formula, system, theory, remark, lowest-formation-energy charge state across the whole amorphous In₂O₃ band gap [e]
N_O point defect close to the interface of amorphous HfO₂ on amorphous In₂O₃, "within non-crystalline In₂O₃, 5.5 Å from interface no. 1", HSE06 hybrid DFT, one site in one model; shallow levels aren't counted; includes a wider rearrangement of the stack; a more oxidized form may be more stable, 5